First-principles data

Ta3Ru4Cu [Pmmm], neutral Ru vacancy (next to 2 Cu, 6 Ru and 6 Ta), 32-atom cell by r2SCAN → density of states within about 0.4 eV of the Fermi energy 0.424 states/eV per atom
tetragonal Zn3Zr2(100) surface [P4/mbm], slab thickness = 6.5 Å by r²SCAN+D3(BJ)-ATM → calculated band-gap energy 0.0 eV
monoclinic Ni3Pt(010) surface [C2/m], slab thickness = 5.2 Å by PBEsol → E_surf 2.5 J/m2
orthorhombic CdHg2S2Se(010) surface [Cmc2_1], slab thickness = 7.3 Å by N12-SX → valence band maximum below the vacuum level 5.9 eV
Y6Ge2SbSe3 [P-1], S substituting for Se (site 2 of 2), 1 in 12 by HSE06 → substitutional energy -0.1 eV
ZrTiTa2Si8 [Pmm2], Pb substituting for Ti, 1 in 4 by HSE06 (remark: doubtful: it includes the strain energy of another functional's geometry) → substitutional energy 6.4 eV
rhombohedral C2CrO6Tl [R-3], neutral vacant C site (Va_C), 30 atoms per supercell by PBEsol+DMFT → largest paramagnetic-state d-shell local moment at long times 1.996 μB, maximum equal-time d-shell moment 2.378 μB
Co2PdPt [P-1] by PBEsol → total magnetic moment per atom 1.1 μB/atom